Computed values

TiN(111)–orthorhombic Hf0.5Zr0.5O2–TiN(111) sandwich structure with its oxygen content raised by 5.6 atoms/nm², Ti atom (bonded to 3 N at 2.07 to 2.13 Å and 2 O at 2.13 to 2.20 Å; 2.1 Å from the defect's centre; in the electrode's outer plane that the polarization points towards) at an O vacancy (1.5 Å outside the electrode's outer plane that the polarization points towards) in a stack
functional: LAK ΔSCF on r2SCAN geometries
remark: atoms' shifts narrowly missed their lab check; one small model of the interface; the oxide has a head-to-head domain wall; includes a wider rearrangement of the stack; atoms move off their sites
core-level Ti 2p3/2 binding energy (from the Fermi level, calibrated to one measured line): 454.47 eV
core-level Ti 2p binding-energy shift (relative to the mean line inside the electrode without the defect): -0.55 eV

bare Ti(0001) surface, surface Ti atom (bonded to H and 9 Ti; 0.1 Å below the adsorbate-free surface's top heavy atom) beside reacted hexafluoroacetylacetone (enol) (split into C5HF4O2 (on Ti), 2 × F (on Ti) and H (on Ti)), at a coverage of 0.84/nm²
functional: PBEsol ΔSCF on r2SCAN+rVV10 geometries
remark: its lab check passed, but had no case like this; other products may be lower
core-level Ti 2p3/2 binding energy (from the Fermi level, calibrated to one measured line): 453.56 eV
core-level Ti 2p3/2 binding-energy shift (relative to the substrate's own line): -0.18 eV

bare rutile TiO2(110), surface Ti atom (bonded to H and 5 O; 1.0 Å below the adsorbate-free surface's top heavy atom) beside the adsorbed product of the step H2 → H* + H* (H2 dissociates at a bond to H), coverage 0.87 per nm²
functional: PBEsol ΔSCF on r2SCAN+rVV10 geometries
remark: its calibration, in a metal, may not carry over; the product may have lower forms; less sure, as electrons probably drifted into a level that the hole pulls down; less sure for a transition metal in a compound
core-level Ti 2p3/2 binding energy (from the vacuum level of the adsorbate-free surface, calibrated to one measured line): 463.06 eV

bare C54-TiSi2(001), surface Ti atom (bonded to 7 Si, and to O and C of the adsorbate; level with the adsorbate-free surface's top heavy atom) beside intact adsorbed COS, coverage 0.64 per nm²
functional: RPBE ΔSCF on r2SCAN+rVV10 geometries
remark: its lab check passed, but had no case like this; the thin slab distorts; the surface is metastable, as it has a lower form; partly dissociated, with a bond stretched by over 18%; its calibration, in a metal, may not carry over
core-level Ti 2p3/2 binding energy (from the Fermi level, calibrated to one measured line): 454.01 eV

bare, unpassivated (-111) surface of the monoclinic polymorph of ZrO2, Ti atom (in C9H21O3Ti; bonded to 3 O, and to 2 O of the surface) of reacted Ti(OiPr)4 (split into C9H21O3Ti (on O and Zr) and C3H7O (on Zr)), at a coverage of 0.56/nm²
functional: HSE06 ΔSCF on r2SCAN+rVV10 geometries
remark: its lab check passed, but had no case like this; its calibration, in a metal, may not carry over; other products may be lower; less sure, as electrons probably drifted into a level that the hole pulls down; less sure for a transition metal in a compound
core-level Ti 2p3/2 binding energy (from the vacuum level of the adsorbate-free surface, calibrated to one measured line): 462.87 eV

bare (100) face of TiN, surface Ti atom (bonded to 5 N, and to O of the adsorbate; 0.1 Å below the adsorbate-free surface's top heavy atom; one of 4 alike) beside the adsorbed product of the step CCTBA → CO* + C11H10Co2O5* (CCTBA dissociates at its Co-C bond), at a coverage of 0.86/nm²
functional: r2SCAN ΔSCF on r2SCAN+rVV10 geometries
remark: its lab check passed, but had no case like this; its calibration, in a metal, may not carry over; the product may have lower forms
core-level Ti 2p3/2 binding energy (from the Fermi level, calibrated to one measured line): 455.01 eV

Si0.5Ge0.5(100)-(2×1) slab whose dimer atoms each carry one H, Ti atom (in C6H18N3Ti; bonded to 3 N, and to Si of the surface) of the adsorbed product of the step Si-H* + Ti(NMe2)4 → Si-Ti(NMe2)3* + HNMe2, at a coverage of 0.82/nm²
functional: PBEsol ΔSCF on r2SCAN+rVV10 geometries
remark: its lab check passed, but had no case like this; one random arrangement of the alloy; its calibration, in a metal, may not carry over; the product may have lower forms; less sure for a transition metal in a compound
core-level Ti 2p3/2 binding energy (from the vacuum level of the adsorbate-free surface, calibrated to one measured line): 459.96 eV

La2O3(0001) (hexagonal, hydroxylated, 10.0 OH/nm²), Ti atom (in C6H18N3Ti; bonded to 3 N, and to 2 O of the surface) of the adsorbed product of the step O-H* + Ti(NMe2)4 → O-Ti(NMe2)3* + HNMe2, at a coverage of 0.83/nm²
functional: HSE06 ΔSCF on r2SCAN+rVV10 geometries
remark: its lab check passed, but had no case like this; one of several forms of this termination; the surface is metastable, as it has a lower form; its calibration, in a metal, may not carry over; the product may have lower forms; a little less sure, as it converged slowly; less sure for a transition metal in a compound
core-level Ti 2p3/2 binding energy (from the vacuum level of the adsorbate-free surface, calibrated to one measured line): 459.74 eV

Mo(110) surface with a 1/2 ML (2×1) oxygen overlayer in threefold sites, Ti atom (bonded to 4 N, and to 2 O of the surface) of intact adsorbed Ti(NMe2)4, at a coverage of 0.89/nm²
functional: RPBE ΔSCF on r2SCAN+rVV10 geometries
remark: its lab check passed, but had no case like this; its calibration, in a metal, may not carry over; at best metastable, as a reacted form is lower; less sure for a transition metal in a compound
core-level Ti 2p3/2 binding energy (from the Fermi level, calibrated to one measured line): 455.43 eV

amorphous SiO2 between Ru(0001) electrodes with 1.1 more O per nm², added Ti atom (bonded to 4 O at 1.77 to 1.89 Å; 2.6 Å into the amorphous SiO2 from the electrode's outer plane) at Ti on Si's site (2.6 Å into the amorphous SiO2 from the electrode's outer plane) in a stack
functional: LAK ΔSCF on r2SCAN geometries
remark: atoms' shifts narrowly missed their lab check; one small model of the interface; a final state screened by an electron from the metal, up to 1 eV under the poorly screened one; the oxide's binding energies are probably too high
core-level Ti 2p3/2 binding energy (from the Fermi level, calibrated to one measured line): 456.23 eV

amorphous Ta2O5 between TiN(001) electrodes with 5.2 more O per nm², Ti atom (bonded to 3 O at 1.82 to 2.17 Å and 2 N at 2.09 to 2.21 Å; bonded to the added O; 1.0 Å outside the electrode's outer plane) at interstitial O (1.8 Å into the amorphous Ta2O5 from the electrode's outer plane) in a stack
functional: PBEsol ΔSCF on r2SCAN geometries
remark: atoms' shifts narrowly missed their lab check; one small model of the interface; includes a wider rearrangement of the stack
core-level Ti 2p3/2 binding energy (from the Fermi level, calibrated to one measured line): 456.75 eV
core-level Ti 2p binding-energy shift (relative to the mean line inside the electrode without the defect): 1.25 eV
initial-state part of the Ti 2p shift (relative to the mean line inside the electrode without the defect): 1.31 eV
final-state (screening) part of the Ti 2p shift (relative to the mean line inside the electrode without the defect): -0.06 eV

hydroxylated β-Ga2O3(010), with 5.8 terminal OH and 5.8 bridging OH per nm², Ti atom (in C6H18N3Ti; bonded to 3 N, and to 3 O of the surface) of the adsorbed product of the step O-H* + Ti(NMe2)4 → O-Ti(NMe2)3* + HNMe2, coverage 0.73 per nm²
functional: HSE06 ΔSCF on r2SCAN+rVV10 geometries
remark: its lab check passed, but had no case like this; its calibration, in a metal, may not carry over; the product may have lower forms; less sure for a transition metal in a compound
core-level Ti 2p3/2 binding energy (from the vacuum level of the adsorbate-free surface, calibrated to one measured line): 461.69 eV

amorphous Al2O3 sandwiched between TiN(001) electrodes with 5.2 additional O atoms/nm², Ti atom (bonded to 5 O at 1.75 to 2.18 Å and 1 N at 2.06 Å; bonded to the added O; 1.9 Å into the amorphous Al2O3 from the electrode's outer plane) at interstitial O (1.7 Å into the amorphous Al2O3 from the electrode's outer plane) in a stack
functional: PBEsol ΔSCF on r2SCAN geometries
remark: atoms' shifts narrowly missed their lab check; one small model of the interface; the stack has a lower, rebuilt form; includes a wider rearrangement of the stack; atoms move off their sites; a final state screened by an electron from the metal, up to 1 eV under the poorly screened one
core-level Ti 2p3/2 binding energy (from the Fermi level, calibrated to one measured line): 456.63 eV
core-level Ti 2p binding-energy shift (relative to the mean line inside the electrode without the defect): 1.15 eV
initial-state part of the Ti 2p shift (relative to the mean line inside the electrode without the defect): 0.54 eV
final-state (screening) part of the Ti 2p shift (relative to the mean line inside the electrode without the defect): 0.61 eV

bare Ta(110) surface, Ti atom (in C6H18N3Ti; bonded to 3 N, and to Ta of the surface) of the adsorbed product of the step Ti(NMe2)4 → Ti(NMe2)3* + NMe2*, at a coverage of 0.81/nm²
functional: PBEsol ΔSCF on r2SCAN+rVV10 geometries
remark: its lab check passed, but had no case like this; its calibration, in a metal, may not carry over; the product may have lower forms; less sure for a transition metal in a compound
core-level Ti 2p3/2 binding energy (from the Fermi level, calibrated to one measured line): 454.32 eV